Calculated properties

| Formula | Symmetry | Theory | Remark | ΔE$_{mix}$ vs. Pm-3m NbO and Pm-3m SbO [meV per atom] |
|---|---|---|---|---|
| NbSb2O3 | P4/mmm | DFT-PBE | doubtful: it includes the strain energy of another functional's geometry | 178.7 |